Q: What does RPBE//rev-vdW-DF2 give for the reaction Ru(Me-amd)2(CO)2* → Ru(Me-amd)(CO)2* + Me-amd* on Ru(0001) precovered with 5.7 NH per nm² (1.59 nm² cell, Me-amd: N,N'-dimethylacetamidinate) (remark: the clean surface was searched harder than the layer; it binds differently on the clean surface)?
A: The transition-state destabilisation relative to the clean surface, both energies referenced to the gas (positive = less stable) is 2.33 eV.

Task: estimate the optB88-vdW//rev-vdW-DF2 result for the dissociation of adsorbed NH3 into adsorbed NH2 and H on Mo(110) at an EtCp precoverage of 2.3 nm⁻² (periodic surface cell of 1.75 square nanometres) (remark: the same calculation in rev-vdW-DF2 missed its lab check on clean surfaces' barriers; the clean surface's cell may differ in width).
Answer: transition-state destabilisation relative to the clean surface, both energies referenced to the gas (positive = less stable) 0.38 eV

Q: What does rev-vdW-DF2 give for the reaction CH3CH2OH* → CH2CH2OH* + H* on Rh(111) precovered with 1.9 (Cp) per nm² (1.57 nm² cell) (remark: this method missed its lab check on clean surfaces' barriers; it binds differently on the clean surface; the clean surface's cell may differ in width)?
A: The transition-state destabilisation relative to the clean surface, both energies referenced to the gas (positive = less stable) is 0.21 eV.

Q: What does rev-vdW-DF2 give for the reaction Ir(hfac)(CO)2* → Ir(CO)2* + hfac* on Ir(211) precovered with 7.7 NH per nm² (1.82 nm² cell, hfac: hexafluoroacetylacetonate) (remark: this method missed its lab check on clean surfaces' barriers; the barrier may be far too high, as the path may not begin at the reactant's lowest pose; DFT didn't follow the whole path; it binds differently on the clean surface)?
A: The transition-state destabilisation relative to the clean surface, both energies referenced to the gas (positive = less stable) is 3.01 eV.